First-principles data

Task: estimate the r²SCAN+U shifted to the HSE06 gap result for orthorhombic Fe₄O₃F₅ [Cmcm, No. 63].
Answer: long-wavelength refractive index 2.01, electronic dielectric constant 4.03, n(589 nm) 2.00, long-wavelength refractive-index anisotropy 0.412, birefringence at a wavelength of 589 nm 0.462 and photon energy hν at the 1 per micron onset of direct absorption 1.61 eV

Task: estimate the r²SCAN result for MoNi6Al [P4/mmm].
Answer: magnitude of CQ(Al) 0.160 MHz and highest nuclear quadrupole resonance frequency of aluminum 0.048 MHz